At the RPBE ΔSCF on r2SCAN+rVV10 geometries level, a Cl atom (bonded to 3 Ru of the surface) of adsorbed atomic Cl on clean (0001) surface of ruthenium (coverage 0.99 per nm²) shows a core-level Cl 2p3/2 binding energy (from the Fermi level, calibrated to one measured line) of 198.93 eV.